formula	space group	system	theory	remark	formation energy [eV per atom]
monoclinic CdSnO₂	P2₁/m, #11	-	r²SCAN+D3(BJ)	-	-1.27
cubic Ge₂ZrTiO₆	Fm3̄m, #225	-	BLYP	-	-2.21
trigonal Pt₃TeSe₅	P31m, #157	-	DFT (LDA)	doubtful: it includes the strain energy of another functional's geometry	-0.41
orthorhombic Mo₃Fe₃Sn₂	Amm2, #38	-	DFT-PBE	doubtful: it includes the strain energy of another functional's geometry	0.29
tetragonal SnCd₄S₄Se	I4̄m2, #119	-	DFT (LDA)	-	-0.52
B32 LiIn	-	-	LAK	doubtful: it includes the strain energy of another functional's geometry	-0.32
rhombohedral MgZrH₆	R3̄m, #166	-	DFT-PBEsol	-	-0.26
SnZnSeTe	Pm	-	PET-MAD-S 1.6 (machine-learned potential)	doubtful: it includes the strain energy of another functional's geometry	-0.41
trigonal MgZnO₂	P3m1, #156	-	DFT (r2SCAN)	-	-2.30
Na3TiF8	Cmcm	-	DFT (LDA)	doubtful: it includes the strain energy of another functional's geometry	-3.00
Ti2NbMoC4	P2/m	-	DFT (r2SCAN)	-	-0.74
monoclinic Sr₃Hf₃Al₁₆	C2/m, #12	-	DFT-PBE	-	-0.17
shandite-type Co₃InSnS₂	-	-	PET-OMat-S (machine-learned potential)	-	-0.37
ScGa2AlO6	R3	R3 order with 50% unlike pairs	revPBE	doubtful: it includes the strain energy of another functional's geometry	-2.33
ScPb2SbO6	Fm-3m	-	DFT (LDA)	doubtful: it includes the strain energy of another functional's geometry	-2.19
trigonal Ti₄Al₂CN	P3̄m1, #164	-	MACE-MPA-0 (machine-learned potential)	-	-0.97